Simulation summary

| formula | space group | system | method | result |
|---|---|---|---|---|
| AgPd | Pmmn | 2:2 superlattice | DFT (PBE) | cell volume per atom 16.4 Å³/atom |
| Mg4S2TeSe | R3m | 1 + 1 superlattice | MS2 | conduction-band effective mass 0.26 m₀ |